Simulation summary

formula & symmetry & system & theory & remark & result \\
\hline
BiAuSr2O6 & C2/m & (010) biaxial strain, ε∥ = +1.6%, ε⊥ = 0 & r2SCAN meta-GGA & - & static εr 16.6 \\
Cu5InF8 & I-4 & - & r2SCAN meta-GGA & without LO-TO splitting & ω_max(Γ) 470 cm-1 \\
Al4GeSb2Te & I-42m & - & DFT (PBEsol) & - & cell volume per atom 27.9 A^3/atom \\
L12 Mn3Ge & Pm-3m & -1% biaxial strain in the (001) plane & DFT (PBEsol) & - & cell volume per atom 11.5 A^3/atom \\
Zn2Cd2MgO5 & Imm2 & - & HISS & - & calculated band gap Eg 2.57 eV \\
Ca3SrS4 & Cmmm & - & DFT (PBEsol) & - & cell volume per atom 23.4 A^3/atom \\
CuPt-ordered Ga2AsSb & R3m & - & vdW-DF2 & - & density of electronic states g(E) within roughly 0.2 eV on either side of the Fermi level 0.034 states/eV per atom \\
RuHf2Ta2 & I4/mmm & - & DFT (PBEsol) & - & cell volume per atom 18.2 A^3/atom \\
SnSrSeO6 & P312 & - & vdW-DF2 & without LO-TO splitting & ω_max(Γ) 603 cm-1 \\
AuRb2H5 & I4mm & - & DFT (PBEsol) & - & bulk elastic modulus 13 GPa \\
Al2GaPd2 & P-3m1 & - & TM & - & cell volume per atom 15.8 A^3/atom \\
ScCu4Sn & F-43m & - & HSE06 hybrid DFT & - & density of electronic states g(E) within roughly 0.4 eV on either side of the Fermi level 0.526 states/eV per atom \\
In7NP3As3 & R3m & - & DFT (PBEsol) & - & E_f -0.07 eV/atom \\
wurtzite-derived Mg2PN3 & - & (100)-plane biaxial strain: +1% & DFT (PBEsol) & without LO-TO splitting & ω_max(Γ) 979 cm-1 \\
Cu2YMg & P63/mmc & - & SG4 & - & cell volume per atom 18.2 A^3/atom \\
Sc3Ru2In3 & P-62m & - & PBEsol+DMFT & - & largest screened d-shell local moment in the paramagnetic phase 0.078 μB; largest instantaneous d-shell magnetic moment 1.464 μB; quasiparticle mass enhancement 1.068 \\